First-principles data

PbGe3 [Cmcm]
functional: LDA
formation energy from the elements: 0.2 eV atom⁻¹

YScN2 [P3m1]
functional: PBE
remark: doubtful: it includes the strain energy of another functional's geometry
formation energy from the elements: -1.8 eV atom⁻¹

SrSnSb [R3]
functional: PBE+SOC
remark: doubtful: it includes the strain energy of another functional's geometry
formation energy from the elements: -0.5 eV atom⁻¹

TiSiC₂ [P6₃mc]
functional: PW91
remark: doubtful: it includes the strain energy of another functional's geometry
formation energy from the elements: -0.2 eV atom⁻¹

ZnB₄Pb [Pmmm]
functional: PBEsol
formation energy from the elements: 0.6 eV atom⁻¹

Pb2SbNbO6 [Amm2]
functional: RPBE
remark: doubtful: it includes the strain energy of another functional's geometry
formation energy from the elements: -1.5 eV atom⁻¹

ordered HfS₁.₅Se₀.₅ [P3m1]
functional: MACE-MPA-0 (machine-learned potential)
remark: doubtful: it includes the strain energy of another functional's geometry
formation energy from the elements: -1.3 eV atom⁻¹

Ni₃Cu₃Sn₂ [R3m]
functional: r²SCAN+rVV10
remark: doubtful: it includes the strain energy of another functional's geometry
formation energy from the elements: 0.0 eV atom⁻¹

PbRu₂SnO₆ [P4/mmm]
functional: LDA
remark: doubtful: the cell isn't fully relaxed
formation energy from the elements: -1.3 eV atom⁻¹

La2FeAlO6 [P4/mmm]
functional: r2SCAN
remark: doubtful: it includes the strain energy of another functional's geometry
formation energy from the elements: -3.2 eV atom⁻¹

ordered HfSi₀.₇₅Ge₀.₂₅ [P2/m]
functional: rev-vdW-DF2
remark: doubtful
formation energy from the elements: -0.5 eV atom⁻¹

LaMn₂O₄ [C2/c]
functional: PBE+U
formation energy from the elements: -2.6 eV atom⁻¹

K₄AsF [R3̄m]
functional: SevenNet-0 (machine-learned potential)
remark: doubtful: it relaxed to a cell whose proportions differ from the given one's by over 8%
formation energy from the elements: -1.0 eV atom⁻¹

Hf₂MoN₃ [Immm]
functional: MACE-MPA-0 (machine-learned potential)
formation energy from the elements: -1.3 eV atom⁻¹

ordered PbGe₀.₅Si₂.₅ [Cmm2]
functional: PBE
formation energy from the elements: 0.3 eV atom⁻¹

pre-perovskite PTO [I4/m]
functional: PBE
remark: doubtful: it includes the strain energy of another functional's geometry
formation energy from the elements: -2.3 eV atom⁻¹
experiment: PbTiO3 (P4mm): formation enthalpy -1195 kJ/mol (298 K)